Q: What does HSE06 on r²SCAN geometries give for an O atom (bonded to 1 In and 3 Zn; 2.53 Å from the defect) at an O vacancy (charge +2; the missing O was bonded to 2 In, 1 Ga and 1 Zn; nearest metals In at 2.3 Å, Zn at 2.4 Å, In at 2.5 Å, Ga at 2.8 Å and Zn at 3.3 Å) in glassy InGaZnO$_4$ (remark: such values missed their lab check; a learned potential made the glass)?
A: The C_Q(¹⁷O) is 2.17 MHz.

Q: What does r2SCAN give for Ni on Pt's site in PtSi [Pnma] (remark: not checked against measurements; the crystal distorts easily, so it may depend on the cell)?
A: The relative formation energy of Ni (most stable site = 0) under extreme Pt-rich conditions, at which a native defect forms at no energy cost is 0.00 eV, the relative formation energy of Ni (most stable site = 0) under extreme Si-rich conditions, at which a native defect forms at no energy cost is 0.00 eV and the formation energy relative to the most stable Ni site, at the midpoint of the chemical potential range is 0.00 eV.

Q: What does r²SCAN+rVV10//rev-vdW-DF2 give for the elementary step CCCHCHCC* + * → CHCHCC* + C2* on Mo(111) (remark: the same calculation in rev-vdW-DF2 missed its lab check)?
A: The intrinsic activation energy of the surface step, from the adsorbed reactant is 1.25 eV.

Q: What does rev-vdW-DF2//r²SCAN+rVV10 give for the etch step (*O)3Zr(OH) + HF(g) + H2O(g) → (*O)3ZrF + H2O(g) + H2O(g) (HF replacing OH, with H2O as the proton's relay; Zr in place of the reacting Si atom) on α-cristobalite SiO$_2$(101) surface with 4.9 single silanols/nm² (simulation box with 1.63 nm² in-plane area) (remark: r2SCAN+rVV10 missed its lab check on barriers; a barrierless path may exist; a higher saddle may lie on the way; the saddle covers only a later part of the step; the saddle may be that of another motion)?
A: The kinetic barrier from the starting point of the reaction pathway is 0.54 eV, the transition state energy E$_{TS}$ referenced to the free reactants is -1.49 eV and the overall barrier height (greatest energy of any state above any preceding one, desorption steps included) is 1.53 eV.

Q: What does harmonic transition-state theory on optB88-vdW//rev-vdW-DF2 give for the reaction PFO* → PF* + O* on Ru(0001) (remark: the same calculation in rev-vdW-DF2 missed its lab check on barriers)?
A: The log10 k$_{fwd}$ (s⁻¹) at 200 °C is 2.6, the log10 k$_{fwd}$ (s⁻¹) at 300 °C is 4.4, the log10 k$_{fwd}$ (s⁻¹) at 400 °C is 5.7 and the log10 k$_b$ (s⁻¹ per site, unit coverages) at 300 °C is -1.1.

Task: estimate the PBEsol on r²SCAN geometries result for an aluminum atom occupying a nitrogen lattice site ($\mathrm{Al_{N}}$) in NNb$_2$ [P$\bar{3}$1m, trigonal] (lowest-energy inequivalent site, rich limits bounded by the elemental phases or spontaneous vacancy formation, competing compounds not considered) (remark: not checked against measurements).
Answer: defect formation energy of dissolved Al, Nb-rich chemical potentials, bulk Al reference 3.74 eV and defect formation energy of dissolved Al, N-rich chemical potentials, bulk Al reference 6.95 eV

Q: What does HSE06 on r²SCAN geometries give for an O atom (bonded to 2 In and 2 Zn; 3.35 Å from the defect) at interstitial H (charge +1; as a hydroxyl; nearest metals Ga at 2.3 Å, Zn at 2.4 Å, Ga at 2.5 Å, Ga at 2.9 Å and In at 3.3 Å) in amorphous phase of In-Ga-Zn-O with 2:1:2 cation stoichiometry (remark: such values missed their lab check; a learned potential made the glass; includes a lasting rearrangement of the glass)?
A: The C_Q(¹⁷O) is -2.67 MHz.

Q: What does ωB97X-D3(BJ) give for the gas-phase reaction Mo(CO)5 + C6H5OH → MoH(OC6H5)(CO)5 (second reactant: a molecular model of a phenolic hydroxyl; surface modeled: an oxidised carbon mask, or a resist) (remark: the product's new H bridges the metal and a ligand's carbon)?
A: The product H-O distance for the bond that was broken is 2.63 angstrom and the Mayer bond order between the formerly bonded H and O atoms in the product is 0.00.

Q: What does transition-state theory on r²SCAN+rVV10 give for the reaction [C2H3O2]* + Ru(chd)(CO)3 → [C2H3O2]Ru(chd)(CO)2* + CO (Ru(chd)(CO)3 = tricarbonyl(1,3-cyclohexadiene)ruthenium) at a full inhibitor layer of acetic acid (bound by AcOH + NH2* → C2H3O2* + NH3; 4.3 per nm²), less one molecule per cell, on amorphous Si$_3$N$_4$ with surface densities of 4.3 NH$_2$ and 4.3 NH per nm² (at a gas pressure of 10 Pa, in a 1.16 nm² simulation cell) (remark: not checked against measurements; from a constrained structure, not a true saddle; its edge-sharing tetrahedra may be unusually reactive; one patch of a glass that a learned potential made; the slab has a lower form; with estimated vibrations)?
A: The log10 of the pre-exponential factor for the reaction from the adsorbed state in s⁻¹ at 250 °C is 13.8 and the lg(k/s⁻¹) for the reaction starting from the adsorbed state, 250 °C is -4.6.

Task: estimate the ωB97M-V//ωB97X-D3(BJ) result for the gas-phase dissociation Mo(C4H6)(CO)⁺ → Mo(CO) + 1,3-C4H6⁺ (ligand: butadiene) (remark: not checked against measurements; unsure, as CCSD(T) disagrees; a ground state's spin is unsure).
Answer: ΔE of dissociation at 0 K 5.05 eV

Task: estimate the r2SCAN result for an In atom (bonded to 6 O at 2.12 to 2.30 Å) in amorphous In-Ga oxide (In:Ga = 3:1) (defect-free, quenched sample 1) (remark: such values missed their lab check, which had only other elements; a learned potential made the glass).
Answer: QCC C_Q for In-115 -120 MHz and EFG asymmetry parameter η 0.30

Task: estimate the r²SCAN ΔSCF on r²SCAN+rVV10 geometries result for an N atom (in C8H25HfN4; bonded to 2 C and Hf, and to Hf of the surface) of reacted Hf(NMe2)4 (turned into C8H25HfN4 (with H from the slab, on Hf and O)) on HfO$_2$(001) (monoclinic, hydroxylated, bridging OH at 7.6 nm⁻²) (adsorbed at an areal density of 0.95/nm²) (remark: not checked against measurements; other products may be lower).
Answer: shift of the nitrogen 1s binding energy from that of nitrogen bonded to 2 C and one Hf in tetrakis(dimethylamino)hafnium vapour -0.08 eV, initial-state N 1s binding energy shift (vs. N bound to 2 C and Hf in gaseous TDMAH) 1.01 eV and final-state relaxation part of the N 1s chemical shift relative to N bonded to 2 C and one Hf in an isolated Hf(NMe2)4 molecule -1.09 eV

Task: estimate the LAK result for Chevrel-phase Mo$_3$Se$_4$ (relaxed using the r2SCAN functional).
Answer: a-axis ρ₀λ figure of merit in the constant-mean-free-path approximation 70.0 ×10⁻¹⁶ Ω m², ρ₀λ product along c (constant mean free path approximation) 105 ×10⁻¹⁶ Ω m² and ρλ product (constant mean free path, from the direction-averaged conductivity) 78.8 ×10⁻¹⁶ Ω m²

Task: estimate the PBEsol (partly with r²SCAN force constants) + T-matrix and Boltzmann transport result for Na on Al's site in alpha-Al2O3 [R-3c] (charge -2, no free-carrier scattering, 1e20 defects/cm³, averaged over directions) (remark: the same calculation in r2SCAN missed its lab check on dopants that give free carriers; the defect's scattering is probably a little low).
Answer: lattice contribution to the thermal conductivity at 200 K 55.4 W/(m·K), lattice contribution to the thermal conductivity at 400 K 22.5 W/(m·K) and lattice contribution to the thermal conductivity at 600 K 14.8 W/(m·K)

Q: What does scalar-relativistic PBE0 give for the Ti–Zr pair (neutral atoms, isolated) (lowest state identified, atoms colliding head-on, vs. initial relative kinetic energy) (remark: not checked against measurements)?
A: The r$_{min}$(E = 1 eV) is 1.676 angstrom, the r$_{min}$(E = 3 eV) is 1.604 angstrom, the r$_{min}$(E = 10 eV) is 1.459 angstrom, the r$_{min}$(E = 30 eV) is 1.273 angstrom, the r$_{min}$(E = 100 eV) is 1.030 angstrom and the r$_{min}$(E = 300 eV) is 0.805 angstrom.

Task: estimate the r2SCAN result for an O atom (bonded to 1 In, 1 Ga and 1 Zn; 3.80 Å from the defect) at interstitial H (charge -1; as a hydroxyl; nearest metals Ga at 2.4 Å, In at 2.6 Å, In at 2.6 Å, In at 2.6 Å and In at 2.9 Å) in amorphous phase of In-Ga-Zn-O with 2:2:1 cation stoichiometry (remark: such values missed their lab check; a learned potential made the glass; it may ionize in a larger cell; metals trap two of the electrons, and in HSE06 such forms are almost never as stable as charge +1).
Answer: C_Q(¹⁷O) 5.97 MHz and EFG asymmetry parameter η 0.28

Task: estimate the HSE06+D3(BJ) result for an interstitial H atom close to the interface of amorphous HfO$_2$ with single-layer MoS$_2$ (charge-dependent bonding (+1: 1 Hf + 1 O, -1: 2 Hf), 4.3 Å within a-HfO$_2$ from interface 1) (remark: one site in one model; one charge is only metastable; this method missed its lab check).
Answer: E(+1/0) − E$_v$, 1L-MoS$_2$ 4.81 eV, transition level below conduction band of monolayer MoS2 (+1/0) -2.69 eV, defect level (+1/0) above E$_V$ of a-HfO$_2$ 5.66 eV and trap depth below the conduction band of amorphous HfO$_2$, +1/0 transition -0.11 eV

Task: estimate the RPBE result for Pt [Fm-3m] (in tension along [110], other stresses relaxed) (remark: sensitive to the electronic smearing).
Answer: σ$_{true}$ at 1% tensile strain 1.10 GPa, σ$_{true}$ at 1.75% tensile strain 1.60 GPa, σ$_{true}$ at 2.1% tensile strain 1.77 GPa, σ$_{true}$ at 2.5% tensile strain 1.88 GPa, σ$_{true}$ at 3.1% tensile strain 1.96 GPa and σ$_{true}$ at 3.4% tensile strain 1.97 GPa

Q: What does transition-state theory on r²SCAN+rVV10 give for the reaction SiH3CH3(g) → SiH2CH3* + H* (dissociative adsorption) at the two atoms of one dimer (bare Si and bare Si) on clean Si(001)-(2×1) with a subsurface Ge atom under the reaction site (slab model with a 2.36 nm² lateral cell) (remark: this method missed its lab check on barriers)?
A: The common logarithm of the barrier-crossing frequency per free site, in s⁻¹, from the gas at 1 Torr and 400 °C is 3.5, the common logarithm of the barrier-crossing frequency per free site, in s⁻¹, from the gas at 1 Torr and 600 °C is 3.2, the common logarithm of the barrier-crossing frequency per free site, in s⁻¹, from the gas at 1 Torr and 800 °C is 3.0, the common logarithm of the barrier-crossing frequency per free site, in s⁻¹, from the gas at 1 Torr and 1000 °C is 2.9, the log10 of the rate coefficient in s⁻¹ for crossing the barrier out of the adsorbed state at 400 °C is 10.0 and the log10 of the rate coefficient in s⁻¹ for crossing the barrier out of the adsorbed state at 600 °C is 10.5.

Task: estimate the r²SCAN+rVV10 result for the reaction CH2* → CH* + H* (decomposition of an adsorbed fragment; the group's H moves to a surface Si atom that is bonded to its site) bridging neighbouring atoms of two dimers in one row (Si and Si) on otherwise uncovered silicon (001) surface with 2×1 periodicity (slab model with a 2.36 nm² lateral cell) (remark: this method missed its lab check on barriers; a state with two lone dangling bonds may have a lower, spin-polarized form).
Answer: forward activation energy 2.07 eV and E$_a$,rev 1.22 eV

Q: What does PBEsol give for Ni [Fm$\bar{3}$m, cubic] ((111)[11$\bar{2}$] shear loading, all other σ$_{ij}$ = 0)?
A: The Ni–Ni distance for the most elongated Ni–Ni neighbor pair under 14% shear strain is 2.618 angstrom, the Ni–Ni distance for the most elongated Ni–Ni neighbor pair under 15.8% shear strain is 2.641 angstrom and the Ni–Ni distance for the most elongated Ni–Ni neighbor pair under 17.5% shear strain is 2.666 angstrom.

Q: What does HSE06 on r²SCAN+rVV10 geometries give for the nonpolar orthorhombic Pbcn polymorph of HfO$_2$ in which Al occupies 6.25% and Ti occupies 3.12% of the metal sites while vacancies on 1.56% of the O sites maintain electroneutrality (fully relaxed Hf$_{29}$Al$_2$TiO$_{63}$ supercell, one special quasi-random structure) (remark: not checked against measurements)?
A: The energy difference from the polar Pca2_1 phase, E − E(Pca2_1) is -12.2 meV per formula unit.

Q: What does PBEsol ΔSCF on r²SCAN+rVV10 geometries give for a C atom (bonded to O and Ru, and to 2 Ru and Al of the surface; one of 3 alike) of intact adsorbed tricarbonyl(2,3-dimethylbutadiene)ruthenium on bare RuAl(110) (coverage 1.00 per nm²) (remark: its lab check passed, but had no case like this; at best metastable, as a reacted form is lower)?
A: The carbon 1s electron binding energy below the Fermi level after calibration against a single experimental peak is 285.58 eV.

Task: estimate the rev-vdW-DF2 result for an antiparallel bilayer of HfS2 midway between AbC AcB and AbC BaC stacking (sites lettered from the bottom, anions in capitals, in an applied vertical field D/ε0, positive upward, atoms held fixed) (remark: not checked against measurements).
Answer: energy relative to AbC AcB stacking in an applied field of -2 V/nm 11.08 meV per unit cell, energy relative to AbC AcB stacking in an applied field of -1 V/nm 11.43 meV per unit cell, energy relative to AbC AcB stacking in an applied field of -0.4 V/nm 11.62 meV per unit cell, energy relative to AbC AcB stacking in an applied field of 0 V/nm 11.74 meV per unit cell, energy relative to AbC AcB stacking in an applied field of 0.4 V/nm 11.86 meV per unit cell and energy relative to AbC AcB stacking in an applied field of 1 V/nm 12.02 meV per unit cell

Q: What does PBEsol give for wurtzite Al0.67Sc0.33N with Mg on 4.17% of the cation sites and Hf on 4.17% of the cation sites (stress-free, one quasi-random Al28Sc16Hf2Mg2N48 cell) (remark: not checked against measurements)?
A: The a-axis length is 3.307 angstrom and the lattice constant c is 4.961 angstrom.

Task: estimate the r²SCAN + a Boltzmann size-effect model result for tetragonal YC2 [I4/mmm] ((100) top surface, current along [010], single crystal with fully diffuse surfaces) (remark: not checked against measurements; its bulk resistivity comes from a calculation that missed its lab check).
Answer: ρ$_{film}$ (5 nm, 295 K) 34.5 uOhm cm, ρ$_{film}$ (10 nm, 295 K) 25.7 uOhm cm and ρ$_{film}$ (20 nm, 295 K) 21.3 uOhm cm

Q: What does B2GP-PLYP-D3(BJ)//ωB97X-D3(BJ) give for gaseous MnI(CO)4 (name: tetracarbonyliodomanganese) (remark: not checked against measurements; spin-contaminated)?
A: The EA (adiabatic) is 2.20 eV.